r²SCAN run on Hf5NbC6 in C2/m, monoclinic finished: bulk modulus B_0 = 258 GPa